DFT results

Au/Cu(100) surface alloy with 0.25 ML Au in the top layer | r2SCAN+rVV10 (remark: the added element's arrangement is assumed) | Au d-band center relative to EF, topmost layer: -4.26 eV | Cu d-band center relative to EF, topmost layer: -2.52 eV
otherwise uncovered (11-20) surface of AlN, reaction NH3(g) + H* → NH2* + H2(g) (exchange with a surface group; the molecule's H atom bonds to the surface group's H atom, and the rest of the molecule stays on the surface) at a surface Al atom, surface cell area 1.07 nm² | r2SCAN+rVV10 | zero-point energy correction to the activation energy from the adsorbed state: -0.13 eV | ZPE contribution to the saddle-point energy relative to the separated reactants: 0.00 eV | ZPE shift of the initial-state adsorption energy (before reaction): 0.13 eV | zero-point correction to ΔE_rxn, from the separated reactants to the separated products: -0.14 eV
free-standing (10-10) film of 2 cation layers cut from hexagonal (P-3m1) La2O3, indexed with a = 3.9 Å, b = 3.9 Å, c = 6.1 Å, no adsorbates | r2SCAN+rVV10 (remark: the same calculation in HSE06 missed its lab check; it may have no barrier to the lower form; only metastable; the k-mesh can miss a band edge) | mean bulk-based ionization potential (IP) of the top and bottom surfaces: 5.92 eV
the reaction Cu(CH3C(O)CHC(CH2)O)* → Cu* + CH3C(O)CHC(CH2)O* on Al-terminated θ-CuAl2(001) | rev-vdW-DF2 (remark: this method missed its lab check) | Ea from the adsorbed reactant: 0.24 eV
gaseous InMeBr2⁺, doublet, cation of: dibromo(methyl)indium | ωB97X-D3(BJ) | net Hirshfeld charge on the In atom: 0.76 e | total Hirshfeld charge of the methyl group: 0.07 e | charge on each bromine atom by Hirshfeld partitioning: 0.09 e | Hirshfeld spin population on the In atom: 0.01 | Hirshfeld-partitioned spin population of the methyl fragment: -0.01 | unpaired spin population on each bromine from Hirshfeld analysis: 0.50
β-Si3N4 (P63/m), N on Si's site, net spin 0 μB at charge +1 and 1 μB at charge 0 | r2SCAN + one-dimensional multiphonon theory with HSE06 coupling (remark: the carrier changes its orbital on the way; such values missed their lab check badly, and real capture can be far faster) | direct multiphonon-emission cross section for valence-band hole capture at 300 K, q = 0: 1.2e-14 cm²
methylated amorphous SiO2 (a model of SiOCH), with 2.8 Si-CH3 and 1.4 OH per nm², reaction [C5H15N2Si]* + Ru(tmm)(CO)3 → [C5H15N2Si]Ru(tmm)(CO)2* + CO (Ru(tmm)(CO)3 = tricarbonyl(trimethylenemethane)ruthenium) at a full inhibitor layer of tris(dimethylamino)(methyl)silane (bound by SiMe(NMe2)3 + H* → SiC5H15N2* + C2H7N; 0.7 per nm²), 1.45 nm² cell | HSE06-D3(BJ)//r2SCAN+rVV10 (remark: not checked against measurements; one patch of a glass that a learned potential made; the slab may have a lower form) | ΔE_rxn (separated reactants → adsorbed products): 0.53 eV | ΔEr for non-interacting reactants going to non-interacting products: 0.79 eV
the gas-phase dissociation WF5(SMe)⁺ → WF4(SMe)⁺ + F | ωB97M-V//ωB97X-D3(BJ) (remark: not checked against measurements) | 0 K dissociation energy: 3.23 eV
the reaction Ru(dmbd)* → Ru(CH3C(CH)C(CH2)CH3)* + H* on Ru/Si-terminated CsCl-type RuSi(110), dmbd: 2,3-dimethylbutadiene | optB88-vdW//rev-vdW-DF2 (remark: this method puts whole depositions too far uphill) | ΔrE for separately adsorbed species: 0.72 eV
HBr adsorbed on Mo(321) | rev-vdW-DF2 (remark: this method missed its lab check) | adsorbate binding energy (negative = attractive): -0.60 eV
a-Al2O3 slab with 7.2 surface OH per nm², reaction SiH3(nBu) → SiH2(nBu)* + H* (SiH3(nBu) = butylsilane), 1.11 nm² slab cell, gas phase at 10 Pa | transition-state theory on HSE06-D3(BJ)//r2SCAN+rVV10 (remark: r2SCAN+rVV10 missed its lab check on sticking probabilities; includes a surface proton's move; one patch of a glass that a learned potential made; the product can fall back, so it assumes a further step that takes 1 s; the product is barely a minimum; the slab has a lower form; with estimated vibrations) | log10 of the site-normalised net rate (s⁻¹) at 150 °C, parallel reactions not considered: -16.6 | log10 of the site-normalised net rate (s⁻¹) at 250 °C, parallel reactions not considered: -16.4 | log10 of the site-normalised net rate (s⁻¹) at 350 °C, parallel reactions not considered: -16.3 | log10 of the site-normalised net rate (s⁻¹) at 450 °C, parallel reactions not considered: -16.2
gas-phase dissociative ionization e⁻ + Ir(iPr-amd)(CO)2 → Ir(iPr-amd)(CO) + CO⁺ + 2 e⁻, iPr-amd: N,N'-diisopropylacetamidinato | ωB97M-V//ωB97X-D3(BJ) (remark: not checked against measurements) | thermodynamic threshold (T = 0 K): 16.94 eV
polar orthorhombic (Pca21) HfO2 with Gd on 3.12% of the cation sites and F on 1.56% of the anion sites, zero stress, one Hf31GdO63F special quasirandom structure (SQS) | r2SCAN+rVV10 | cell volume normalized per cation site: 33.36 Å^3 | avg. polar displacement of anions vs. ideal fluorite lattice sites: 0.285 Å
Sr-doped polar orthorhombic HfO2 (Pca2₁) with Sr on 3.12% of cation sites and charge-compensating vacancies on 1.56% of O sites, (001)-oriented film at +1% biaxial strain, single Hf31SrO63 special quasirandom structure | r2SCAN+rVV10 | effective CN of Sr: 6.3 | d_mean(Sr), bond length: 2.444 Å | effective CN of Hf: 6.6 | d_mean(Hf), bond length: 2.135 Å | effective CN of O: 3.3 | d_mean(O), bond length: 2.136 Å
amorphous mixed oxide of indium, gallium and zinc in the atomic proportions 5:1:3, O atom (neighbours Ga at 1.86 Å (which has 4 O), In at 2.09 Å (4 O), In at 2.37 Å (6 O), In at 2.43 Å (6 O); 3.34 Å from the defect) at an O vacancy (charge +1; the missing O was bonded to 4 In; nearest metals In at 2.0 Å, In at 2.4 Å, In at 2.6 Å, In at 2.6 Å and Zn at 3.3 Å) | LAK on r2SCAN geometries (remark: a learned potential made the glass; it may ionize in a larger cell) | s-projected atomic spin population (PAW sphere): 0.007 electrons | p-projected spin density integrated over the atomic PAW sphere: 0.064 electrons
SrPdGe3 (I4mm), geometry optimized at the r²SCAN level | LAK | ρλ along the a axis at constant λ: 13.6 ×10⁻¹⁶ Ω m² | resistivity–mean free path product for transport along c, constant-λ approximation: 20.5 ×10⁻¹⁶ Ω m² | ρ·λ (constant-MFP model, with ρ taken as 3/Tr σ): 15.3 ×10⁻¹⁶ Ω m²
loss of SiH2 from cyclo[C(CH2CH3)(SiH2)CHCHCHCH](a) to give EtCp(a) + SiH2(a) on NiSi (Ni/Si-terminated (111) surface) | rev-vdW-DF2 (remark: this method missed its lab check; a lower path, on which other bonds change too, may exist) | Ea from the adsorbed reactant: 0.96 eV
InAs:Ge (F-43m, N_Ge = 6.6×10²⁰ cm⁻³, 3.7% of As sites), regular array of uncharged dopant atoms, r2SCAN+rVV10-optimized cell of the undoped host, spin-orbit effects omitted | HSE06 on r2SCAN geometries (remark: this method missed its lab check) | calculated change in Eg on adding as many holes to the undoped host in jellium: -0.012 eV | optical gap widening in a charged cell of the undoped host with as many holes and a uniform negative background: 0.408 eV | optical mass m_opt with the acceptors replaced by host atoms and jellium at the same hole count: 0.455 m_0 | bare plasma energy of the undoped host with the same number of holes in jellium: 1.41 eV
Cl-terminated Si(100)-(2×1) (one Cl per dimer atom), recoil ejection of Cl from the surface, kick 50° from the outward normal at a random open azimuth to the Cl atom, which has 1 Cl-Si bond to the surface and is outermost, 1.18 nm² cell at 0 K | r2SCAN molecular dynamics (remark: this method missed its lab check on differences between elements' cohesive energies; from the kinematics of one elastic head-on hit from behind, so not a sputtering threshold) | lowest helium ion kinetic energy that can impart the threshold recoil: 15.6 eV | lowest neon ion kinetic energy that can impart the threshold recoil: 6.17 eV | lowest argon ion kinetic energy that can impart the threshold recoil: 5.72 eV | lowest krypton ion kinetic energy that can impart the threshold recoil: 6.82 eV | lowest xenon ion kinetic energy that can impart the threshold recoil: 8.51 eV | lowest primary electron energy able to impart the threshold recoil: 85.0 keV
calcium–ruthenium neutral-atom pair in isolation, lowest electronic state found, unrestricted calculation | scalar-relativistic MP2 (remark: unlike r2SCAN's) | Nα − Nβ at R = 1.8 Å: 0.00
the gas-phase dissociative ionization e⁻ + AlMe(OMe) → Al(OMe) + CH3⁺ + 2 e⁻ | CCSD(T)//ωB97X-D3(BJ) (remark: not checked against measurements) | thermodynamic threshold (T = 0 K): 11.14 eV
Al(C2H5)3I adsorbed on Al-terminated Al3Ti(110) | rev-vdW-DF2 | nearest-neighbour C_ads–Al_surf distance: 2.10 Å | nearest-neighbour I_ads–Al_surf distance: 2.90 Å | maximum Al–C bond distance in the adsorbate: 2.25 Å | maximum C–C bond distance in the adsorbate: 1.54 Å | length of the Al–I bond in the adsorbed state: 2.72 Å
SiGe:Ga (F-43m, N_Ga = 8.7×10²⁰ cm⁻³, 3.7% of Ge sites), periodically doped ordered alloy, neutral impurities, r2SCAN cell parameters from before doping, excluding SOC | DFT-r2SCAN (remark: not checked against measurements) | impurity scattering potential for holes (rms matrix element times cell volume) at q = 0.65 Å⁻¹ and 0.43 eV from the valence band edge: 41 eV Å³
native cobalt oxide, modelled as wurtzite CoO(0001) with 5.7 bridging OH/nm², H2 adsorbed on a full inhibitor layer of acetic acid (bound by AcOH + OH* → C2H3O2* + H2O; 5.7 per nm²), 1.40 nm² surface unit cell | HSE06-D3(BJ)//r2SCAN+rVV10 (remark: r2SCAN+rVV10 missed its lab check on layers' densities and losses) | molecular ΔE_ads (negative for binding): -0.10 eV
amorphous HfO2 with 6.7 OH per nm², etch step *Hf + *OH + HF(g) → *Hf-F + H2O(g) (HF turning OH into H2O), 1.19 nm² cell | ωB97M-V//r2SCAN+rVV10 (remark: not checked against measurements; a better way to the gas may need less; one patch of a glass that a learned potential made; other bonds change too) | E_des of the gaseous product: 0.94 eV
*CH3C(CH2)CH3 → *CH3C(CH2)CH2 + *H on RuAl(100) (Al-terminated) | r2SCAN+rVV10//rev-vdW-DF2 (remark: not checked against measurements) | ΔrE for separately adsorbed species: -0.25 eV
amorphous InGaZnO4 (cooled at 270 K/ps), H atom (of a hydroxyl; nearest O at 0.963 and 2.88 Å; its O has In at 2.15 Å (which has 6 O), In at 2.23 Å (5 O)) at interstitial H (charge -1; as a hydroxyl; nearest metals In at 2.7 Å, In at 2.8 Å, Ga at 3.2 Å, In at 3.5 Å and Zn at 3.5 Å) | HSE06 on r2SCAN geometries (remark: such values missed their lab check, which had only other elements; a learned potential made the glass; it may ionize in a larger cell; metals trap two of the electrons, and in HSE06 such forms are almost never as stable as charge +1) | ²H quadrupole coupling constant C_Q: 0.319 MHz | EFG tensor asymmetry: 0.03
otherwise H-terminated Ge(110), band of the Ge-H stretch of GeH bonded to three Ge (one mode per cell) at the reacting site before the step AsH3(g) → AsH2* + H* (at two bonded surface atoms (bare Ge and bare Ge)), 1.4 nm² supercell | DFT-PBEsol | wave number (harmonic): 1958 cm⁻¹
Si44N62H26 supercell representing amorphous SiN:H with 20 at% H, reaction Si-N + H2O → Si-OH + H-N of one molecule with one Si-N bond, site: one bond selected for low TS energy, length: 1.74 Å, attacked Si neighbours: 4 N, leaving N neighbours: 1 H + 2 Si, angles to the bond at N: 115°, 124° | rev-vdW-DF2 on r2SCAN+rVV10 geometries (remark: barely checked against measurements; the glass is a bond-switching model; probably about 0.2 eV too low, to judge by coupled cluster on molecules; next to no barrier is left with zero-point energy; the attacked bond doesn't fully break) | activation energy Ea from the lowest-energy pre-reaction state at the bond: 0.08 eV
AlCl3 adsorbed on Al/Rh-terminated RhAl(110) | RPBE//rev-vdW-DF2 (remark: the same calculation in rev-vdW-DF2 missed its lab check) | adsorbate binding energy (negative = attractive): -0.94 eV | formation energy, ΔE_form, using solid Al, HCl gas and H2 gas as references: -3.83 eV
IrSi (Pnma), free-standing 0.44 nm diameter [100] nanowire, 6 atoms per repeat, as Ir3Si3, 300 K, current along the wire | RPBE on rescaled r2SCAN geometries (remark: not checked against measurements; partly reconstructed from the ideal cut) | Sharvin conductance at a Fermi-level offset of -0.2 eV: 0.807 G₀ | Sharvin conductance at a Fermi-level offset of -0.1 eV: 0.841 G₀ | Sharvin conductance at a Fermi-level offset of +0.1 eV: 0.491 G₀ | Sharvin conductance at a Fermi-level offset of +0.2 eV: 0.837 G₀
H2 on an otherwise clean Ru(0001) surface, non-dissociative adsorption, θ = 0.99 nm⁻² | rev-vdW-DF2 (remark: partly dissociated, with a bond stretched by over 18%; at best metastable, as a reacted form is lower in r2SCAN+rVV10) | shortest interfacial H-Ru bond, adsorbate H to substrate Ru: 1.74 Å